First-principles data

compound, space group, method, cell volume per atom [Å3/atom]
Zr2BAs, Cmcm, PET-OMat-S (machine-learned potential), 17.0